Simulation summary

r²SCAN ΔSCF run on hexagonal La2O3 [P-3m1, #164], zirconium atom occupying a lanthanum lattice site next to a native oxygen interstitial, charge -1, atom: O with 1 Zr at 2.05 Å and 3 La at 2.49 to 2.57 Å, 2.0 Å from the defect (remark: such values missed their lab check) finished: O 1s BE shift referenced to the same crystallographic site in the pristine host = 0.35 eV, O 1s core-level shift with respect to the site-averaged pristine bulk value = 0.48 eV, initial-state contribution to the O 1s core-level shift relative to the same site in the perfect crystal = 0.30 eV, screening contribution to the O 1s binding-energy shift with respect to the corresponding site in the pristine crystal = 0.05 eV